Calculations on the Y-Zr-Ga compound YZrGa$_{3}$ (space group Cmcm, No. 63) (face: (1 3 1)) with r2SCAN meta-GGA yield a γ_(131) for the most stable termination of 1.26 J/m2.